At the DFT-HSE06 level, a two-dimensional crystal of cadmium chloride (biaxial strain ε∥ = +2%) shows a calculated smallest direct gap of 5.467 eV.